First-principles data

| Compound | Space group | System | Theory | Remark | ΔE_B(Nb 3d) relative to Nb_Hf (q = +1) [eV] |
|---|---|---|---|---|---|
| monoclinic HfO₂ | #14 | complex formed by a S substitutional on O and a Nb substitutional on Hf, charge +1, on the O site with 3 Hf at 2.04 to 2.14 Å, atom: Nb with 6 O at 1.93 to 2.25 Å and 1 S at 2.32 Å, part of the defect | PBEsol ΔSCF on r²SCAN geometries | such values missed their lab check, which had only other elements | -0.50 |